According to harmonic transition-state theory on r2SCAN+rVV10//rev-vdW-DF2, the reaction MoOCl3* → MoCl3* + O* on Mo(110) precovered with 7.1 CH3 per nm² (1.12 nm² cell) (remark: the same calculation in rev-vdW-DF2 missed its lab check on clean surfaces' barriers; the layer rearranges into a higher form than its reference, and a lower one may exist; the saddle has no imaginary mode on a rigid slab; may be too fast, as any rise to the separated fragments isn't counted; further bonds break past the saddle) has a log10(kf/s⁻¹) at 200 °C of 6.7, a log10(kf/s⁻¹) at 300 °C of 7.7 and a log10(kf/s⁻¹) at 400 °C of 8.3.